Computed values

Compound; Space group; System; Theory; Remark; Result
zinc-blende InP; F-43m; interstitial Cu, charge +1; DFT-r2SCAN; rough, as an atom is too loosely held to be harmonic; "on-site force constant of Cu (softest direction) 0.9 eV/Å²; on-site force constant of Cu (intermediate direction) 3.6 eV/Å²; on-site force constant of Cu (stiffest direction) 3.6 eV/Å²"
isolated Al adatom on C15-structured Al2Ca(311) with Ca termination; -; ideal bulk truncation, energetically most favorable termination; DFT-r2SCAN; "this method missed its lab check on pure metals' adatoms; a lower path may exist; this ideal face wouldn't be stable in equilibrium"; migration barrier (across [0-11]) 1.50 eV
reaction MoBr4(g) + CH3OH(g) → Mo(s) + CO(g) + 4 HBr(g); -; -; r2SCAN+rVV10//rev-vdW-DF2; this method missed its lab check, putting depositions too far uphill; "electronic reaction energy 3.02 eV; reaction free energy with each gas at 1 bar (200 °C) 0.75 eV; reaction free energy with each gas at 1 bar (300 °C) 0.37 eV; reaction free energy with each gas at 1 bar (400 °C) 0.00 eV"
Sr-doped rocksalt ZnO with 4.17% of the cation sites substituted; -; fully relaxed, single Zn46Sr2O48 SQS; DFT (LDA); the same calculation in HSE06 missed its lab check; calculated band gap (counting any defect levels) 1.17 eV
surface reaction SiH2N(CH3)2(ads) → SiHN(CH3)2(ads) + H(ads) on ScSi(010) with mixed Sc/Si termination (c < a < b); -; -; harmonic transition-state theory on RPBE//rev-vdW-DF2; the program warned about an electronic state; "log10 of the forward rate constant in s⁻¹ (200 °C) 8.1; log10 of the forward rate constant in s⁻¹ (300 °C) 8.8; log10 of the forward rate constant in s⁻¹ (400 °C) 9.3; log10 of the backward rate constant in s⁻¹ (300 °C, per site at unit coverages) 8.0"
interstitial H at the Σ5 (210)[001] symmetric tilt grain boundary in CsCl-type NiAl; -; 1.36 solute atoms per nm²; DFT-r2SCAN; not checked against measurements; segregation energy from the same sort of site in bulk NiAl (negative if bound) (most stable site) -0.69 eV
low-density a-InGaZnO4 model with ρ = 4.75 g·cm⁻³; -; O vacancy (charge +1); LAK on r2SCAN geometries; "not checked against measurements; a learned potential made the glass; such forms are almost never the stable ones; some sites may ionize in a larger cell"; "standard deviation of the whole ESR pattern from In, Ga and H hyperfine splittings (mean over 31 sites) 262.3 mT; standard deviation of the whole ESR pattern from In, Ga and H hyperfine splittings (lowest of 31 sites) 51.2 mT; standard deviation of the whole ESR pattern from In, Ga and H hyperfine splittings (highest of 31 sites) 700.3 mT; scatter (1σ) of the standard deviation of the whole ESR pattern from In, Ga and H hyperfine splittings (over 31 sites) 163.2 mT"
an extra Zn atom in densified amorphous SiO2; -; Fermi level at mid-gap; DFT-r2SCAN; "not checked against measurements; the glass is a bond-switching model; no lower charge was tried"; most stable charge state 0.00 e
bare Rh(111) slab; -; "C atom (in C5O5W; bonded to O and W, and to 3 Rh of the surface) of the adsorbed product of the step W(CO)5* → W(CO)4* + CO* (earlier: W(CO)6 dissociates at its bond to CO), adsorbed at a surface density of 1.01 × 10¹⁴ per cm²"; r2SCAN on r2SCAN+rVV10 geometries; the product may have lower forms; "Bader charge of C (ground state) 0.62 e; Bader charge of C (with the core hole, counting its charge) -0.11 e; adsorbate's gain of Bader electrons with the core hole (which overstates the charge transfer) 1.22"
monoclinic ZrO2; -; O vacancy, at the O site with 4 Zr neighbors (average distance 2.21 Å), spin moment 0 μB in the 0 charge state and 1 μB in the -1 charge state; r2SCAN + one-dimensional multiphonon theory with HSE06 coupling; "from an extrapolated curve; near or past the s-wave limit, so it only shows fast capture; such values missed their lab check badly, and real capture can be far faster"; direct multiphonon capture cross-section at 300 K (electron capture at charge 0) 1.3e-16 cm²
gas-phase ion-pair formation e⁻ + WOF4(OMe2) → WF4(OMe2)⁺ + O⁻ + e⁻; -; -; PBE0-D3(BJ)//ωB97X-D3(BJ); not checked against measurements; thermochemical threshold energy at 0 K 12.99 eV
the reaction CHCC* → CCC* + H* on Al-terminated Al3Ta(110); -; -; rev-vdW-DF2; -; "C-H distance in the transition state (breaking bond) 1.65 Å; magnitude of the transition state's imaginary frequency (rigid slab) 1087 cm-1; net Bader charge on the adsorbate in the transition state -3.02 e; zero-point correction to the forward barrier -0.15 eV"